DFT results

* 4H-CSi [No. 186], magnesium–scandium defect pair (Mg_Si–Sc_Si), 4H polytype, charge -1, spin 1, on the hexagonal site of Si and the quasi-cubic site of Si, about C1 symmetry, nucleus: Si with 4 C at 1.81 to 1.89 Å, 1.81 Å from the atom with the most spin: PBEsol on HSE06 geometries (remark: the ground state is unsure) net spin on the atom (in its Voronoi cell) 0.008 electrons
* wurtzite GaN [No. 186], platinum-for-gallium substitution, charge -1, spin 1, about C3v symmetry, nucleus: Pt with 4 N at 2.09 to 2.18 Å, part of the defect and with the most spin: r2SCAN on HSE06 geometries net spin on the atom (in its Voronoi cell) 1.109 electrons
* monoclinic O2Zr, silicon–oxygen defect pair (Si_Zr–O_i), charge -1, spin 1/2, about C1 symmetry, nucleus: Si with 4 O at 1.63 to 1.65 Å, part of the defect, 1.63 Å from the atom with the most spin: DD-PBE0 on HSE06 geometries (remark: this charge is never the stable one) net spin on the atom (in its Voronoi cell) 0.012 electrons
* diamond cubic Si [No. 227], aluminum–selenium defect pair (Al_Si–Se_Si), charge 0, spin 1/2, about C3v symmetry, nucleus: Si with 4 Si at 2.36 Å, 4.5 Å from the atom with the most spin, mean of 3 alike: DD-PBE0 on HSE06 geometries (remark: probably depends on the cell's size) net spin on the atom (in its Voronoi cell) 0.001 electrons
* α-Al2O3, platinum interstitial, charge -1, spin 1/2, about C1 symmetry, nucleus: Pt with 3 O at 2.15 to 2.24 Å and 4 Al at 2.29 to 2.31 Å, part of the defect and with the most spin: PBEsol on HSE06 geometries (remark: this charge is never the stable one) net spin on the atom (in its Voronoi cell) 0.221 electrons
* diamond-cubic Ge [No. 227], substitutional magnesium impurity, at the measured lattice, charge -1, spin 1/2, about Cs symmetry, nucleus: Ge with 3 Ge at 2.42 Å and 1 Mg at 2.57 Å, with the most spin: DD-PBE0 on HSE06 geometries (remark: not fully relaxed; probably depends on the cell's size; sensitive to the k-mesh) net spin on the atom (in its Voronoi cell) 0.148 electrons
* monoclinic HfO2 [No. 14], carbon–tin defect pair (C_O–Sn_Hf), charge +1, spin 1/2, on the O site with 3 Hf at a mean 2.08 Å, about C1 symmetry, nucleus: C with 1 O at 1.41 Å, 1 Sn at 2.14 Å and 2 Hf at 2.31 to 2.33 Å, part of the defect and with the most spin: r2SCAN on HSE06 geometries (remark: this charge is never the stable one) net spin on the atom (in its Voronoi cell) 0.683 electrons
* hafnium zirconium oxide HfZrO4 [No. 7], fluorine–nitrogen defect pair (F_O–N_O), polar orthorhombic phase, Hf and Zr in alternate (001) planes, charge +1, spin 1/2, on the O site with 1 Hf and 2 Zr at a mean 2.11 Å and the O site with 2 Hf and 1 Zr at a mean 2.11 Å, about C1 symmetry, nucleus: Zr with 6 O at 2.03 to 2.30 Å and 1 N at 2.22 Å, 2.22 Å from the atom with the most spin: r2SCAN on HSE06 geometries (remark: this charge is never the stable one) net spin on the atom (in its Voronoi cell) -0.008 electrons
* HfSiO4 [I41/amd], F on O's site next to a vacancy of O, charge -2, spin 1/2, about Cs symmetry, nucleus: Si with 2 O at 1.75 Å and 1 Hf at 2.51 Å, 2.51 Å from the atom with the most spin: HSE06 net spin on the atom (in its Voronoi cell) 0.235 electrons, net s spin on the atom (in its PAW sphere) -0.007 electrons, net p spin on the atom (in its PAW sphere) 0.044 electrons, net d spin on the atom (in its PAW sphere) 0.020 electrons
* hexagonal La2O3 [P-3m1], Ni on La's site, charge -2, spin 1/2, about C1 symmetry, nucleus: La with 7 O at 2.33 to 2.98 Å, 3.51 Å from the atom with the most spin, mean of 2 alike: r2SCAN on HSE06 geometries net spin on the atom (in its Voronoi cell) 0.000 electrons
* C-type O3Y2, germanium–nitrogen defect pair (Ge_Y–N_O), charge +3, spin 1/2, on the Y site with 6 O at a mean 2.28 Å, about C1 symmetry, nucleus: Y with 6 O at 2.18 to 2.42 Å, 3.3 Å from the atom with the most spin: DD-PBE0 on HSE06 geometries net spin on the atom (in its Voronoi cell) 0.005 electrons
* ZB AsGa, tantalum interstitial, charge +2, spin 3/2, about Td symmetry, nucleus: Ga with 4 As at 2.44 to 2.48 Å, 4.72 Å from the atom with the most spin, mean of 12 alike: HSE06 net spin on the atom (in its Voronoi cell) 0.008 electrons, net s spin on the atom (in its PAW sphere) 0.001 electrons, net p spin on the atom (in its PAW sphere) 0.001 electrons, net d spin on the atom (in its PAW sphere) 0.002 electrons
* zinc blende InP, oxygen–sulfur defect pair (O_P–S_P), charge +1, spin 1/2, about Cs symmetry, nucleus: In with 1 O at 2.30 Å and 3 P at 2.57 to 2.59 Å, 3.74 Å from the atom with the most spin, mean of 2 alike: r2SCAN on HSE06 geometries (remark: this charge is never the stable one) net spin on the atom (in its Voronoi cell) 0.069 electrons
* rutile O2Sn, mercury-for-tin substitution, charge -1, spin 1/2, about C2h symmetry, nucleus: Sn with 6 O at 2.03 to 2.08 Å, 3.72 Å from the atom with the most spin, mean of 2 alike: HSE06 net spin on the atom (in its Voronoi cell) 0.000 electrons, net s spin on the atom (in its PAW sphere) -0.001 electrons, net d spin on the atom (in its PAW sphere) 0.002 electrons, net f spin on the atom (in its PAW sphere) 0.001 electrons
* rutile (O2Ti), palladium-for-titanium substitution, charge +1, spin 1/2, about C1 symmetry, nucleus: Pd with 6 O at 1.94 to 1.98 Å, part of the defect, 1.94 Å from the atom with the most spin: PBEsol on HSE06 geometries (remark: a lower, rearranged state exists) net spin on the atom (in its Voronoi cell) 0.129 electrons
* zinc blende GeSi [No. 216], chromium-for-silicon substitution, an ordered alloy, charge 0, spin 1, about Td symmetry, nucleus: Cr with 4 Ge at 2.48 Å, part of the defect and with the most spin: PBEsol on HSE06 geometries (remark: may be spin-contaminated) net spin on the atom (in its Voronoi cell) 2.914 electrons
* wurtzite AlN [No. 186], zirconium–vacancy defect pair (Zr_Al–V_Al), charge -1, spin 1/2, about C1 symmetry, nucleus: Al with 4 N at 1.86 to 1.89 Å, 1.89 Å from the atom with the most spin: r2SCAN on HSE06 geometries net spin on the atom (in its Voronoi cell) 0.000 electrons
* zinc blende GaP, silicon–vacancy defect pair (Si_Ga–V_Ga), charge -1, spin 1/2, about C1 symmetry, nucleus: Ga with 4 P at 2.35 to 2.38 Å, 2.35 Å from the atom with the most spin: PBEsol on HSE06 geometries net spin on the atom (in its Voronoi cell) 0.011 electrons